When Ca2Pt3O8 (space group C2/m) is calculated with r²SCAN, the elastic shear modulus is 44.4 GPa, the Young's modulus E is 120 GPa, the Poisson coefficient is 0.35, the D_calc is 7.74 g cm⁻³, the bulk modulus B is 128 GPa and the universal anisotropy index (5G_V/G_R + K_V/K_R − 6) is 0.61.

We ran r²SCAN on Y2Fe2B2CN (space group #99) and found that its density of states at the Fermi energy is 0.26 per eV per atom.

We ran r²SCAN on Ca2ZnGa (space group #123) and found that its absolute value of eQV_zz/h at the zinc nucleus is 3.59 MHz, its highest NQR transition frequency for Zn is 1.08 MHz, its principal EFG component V_zz at the Ga site is -3.23 ×10²¹ V/m², its asymmetry parameter of the electric field gradient at Ga is 0.00, its absolute value of eQV_zz/h at the gallium nucleus is 13.4 MHz and its highest NQR transition frequency for Ga is 6.68 MHz.

When MgCo5Zn7 (space group #44) is calculated with r²SCAN, the (ρλ)_max (worst transport axis) is 21.0 ×10⁻¹⁶ Ω m² and the spin polarisation of the current is 86 %.